Simulation summary

HSE06 on r2SCAN geometries (VASP) run on SiC [F-43m, no. 216], N substituting for Si at an intrinsic stacking fault (ISF) on (111), defect charge of +1 (remark: not checked against measurements; uncertain by about 0.01 eV from the potential step across the fault) finished: dopant segregation energy at the site closest to the fault plane, taken from the side of the polar fault with the lower dopant energy, negative values meaning segregation is favored = 0.133 eV, minimum segregation energy over sites near the planar fault, for the side of the polar fault on which the defect has the lower energy, negative if bound to the fault = -0.006 eV
PBEsol on r2SCAN geometries run on RuAl [Pm-3m], Mg on Ru's site at the antiphase boundary on (112), with a shift of 1/2[11-1], after sliding sideways from the ideal structure (remark: not checked against measurements) finished: E_seg at the site nearest the fault plane, negative for binding = -0.351 eV
DFT-r2SCAN run on Ru [P63/mmc], Ti on Ru's site at the I2 stacking fault on (0001) (remark: not checked against measurements) finished: E_seg at the site nearest the fault plane, negative for binding = -0.259 eV
RPBE on rescaled rev-vdW-DF2 geometries run on Si-terminated IrSi(011) slab with Ta substituted at one Si site 2.7 Å below the surface, indexed with b < a < c (remark: the same calculation in rev-vdW-DF2 missed its lab check on pure metals; a whole plane shifted sideways, so it may depend on the slab's size; reference state: a whole plane shifted sideways, so it may depend on the slab's size) finished: solute segregation energy (zero at the corresponding site 4.5 Å deep, negative where this site is more stable) = -0.39 eV
PBEsol on r2SCAN geometries run on zinc oxide ZnO [P6_3mc, no. 186], substitutional Ca on the Zn site at the (10-10) IDB*, defect charge of 0 (remark: not checked against measurements) finished: E_seg at the site nearest the fault plane, negative for binding = -0.085 eV
RPBE on r2SCAN geometries run on Cu [Fm-3m, no. 225], Cu-site In at the energy barrier top for 1/6[11-2] shear on (111) (remark: not checked against measurements) finished: E_seg at the site nearest the fault plane, negative for binding = -0.102 eV
DFT-r2SCAN run on CdTe [F-43m], F on Te's site at the coherent twin boundary on (111), a rotation twin, charge +1 (remark: not checked against measurements) finished: dopant segregation energy at the site closest to the fault plane, taken from the side of the polar fault with the lower dopant energy, negative values meaning segregation is favored = -0.016 eV
r2SCAN (VASP) run on aluminum antimonide AlSb [F-43m, no. 216], Ge substituting for Al at an intrinsic stacking fault (ISF) on (111), defect charge of +1 (remark: not checked against measurements; uncertain by about 0.005 eV from the potential step across the fault) finished: dopant segregation energy at the site closest to the fault plane, taken from the side of the polar fault with the lower dopant energy, negative values meaning segregation is favored = 0.009 eV, minimum segregation energy over sites near the planar fault, for the side of the polar fault on which the defect has the lower energy, negative if bound to the fault = 0.006 eV
PBEsol on r2SCAN geometries run on Ir [Fm-3m, no. 225], Ti solute atom at an Ir lattice site, coherent TB on (111), (remark: not checked against measurements; the reference site may not be converged) finished: E_seg at the site nearest the fault plane, negative for binding = -0.126 eV, ΔE_seg (most favorable site near the fault, negative = segregation favored) = -0.150 eV
r2SCAN+rVV10 on rescaled rev-vdW-DF2 geometries run on Co/Si-terminated CoSi(100) with one Co atom 0.9 Å below the surface replaced by Al, Al shifts off the site during geometry optimization (remark: the same calculation in rev-vdW-DF2 missed its lab check on pure metals; the slab may have a lower magnetic state) finished: solute segregation energy (zero at the corresponding site 4.3 Å deep, negative where this site is more stable) = -1.02 eV
PBEsol on rescaled r2SCAN geometries (VASP) run on Al3Sc intermetallic [Pm-3m, no. 221], Ru_Sc at the (111) APB, fault vector 1/2[1-10] (remark: not checked against measurements; the reference site may not be converged; a lower structure may be missing) finished: E_seg at the site nearest the fault plane, negative for binding = -0.922 eV
RPBE on r2SCAN geometries run on Rh [Fm-3m, no. 225], Rh-site Al at the energy barrier top for 1/6[11-2] shear on (111) (remark: not checked against measurements) finished: E_seg at the site nearest the fault plane, negative for binding = -0.061 eV, ΔE_seg (most favorable site near the fault, negative = segregation favored) = -0.060 eV
DFT-r2SCAN run on gallium nitride GaN [F-43m, no. 216], Mg substituting for Ga at an intrinsic stacking fault (ISF) on (111), defect charge of -1 (remark: not checked against measurements) finished: dopant segregation energy at the site closest to the fault plane, taken from the side of the polar fault with the lower dopant energy, negative values meaning segregation is favored = 0.045 eV, minimum segregation energy over sites near the planar fault, for the side of the polar fault on which the defect has the lower energy, negative if bound to the fault = -0.008 eV
DFT-r2SCAN run on Zr [P6_3/mmc, no. 194], substitutional Mg solute on the Zr site at the (0001) deformation fault (I2) (remark: not checked against measurements) finished: E_seg at the site nearest the fault plane, negative for binding = -0.068 eV, ΔE_seg (most favorable site near the fault, negative = segregation favored) = -0.111 eV
RPBE on rescaled rev-vdW-DF2 geometries run on As_Ta defect 3.3 Å beneath the Si-terminated (10-12) surface of TaSi2 (remark: the same calculation in rev-vdW-DF2 missed its lab check on pure metals; metastable, as a structure with a displaced host atom lies lower; reference state: metastable, as a structure with a displaced host atom lies lower) finished: solute segregation energy (zero at the corresponding site 4.2 Å deep, negative where this site is more stable) = -0.28 eV
r2SCAN+rVV10 on rescaled rev-vdW-DF2 geometries run on Ni_Si defect 0.4 Å beneath the Sc-terminated (010) surface of ScSi, axes c < a < b (remark: the same calculation in rev-vdW-DF2 missed its lab check on pure metals; reference state: run without spin, though it may be magnetic) finished: solute segregation energy (zero at the corresponding site 5.4 Å deep, negative where this site is more stable) = -0.21 eV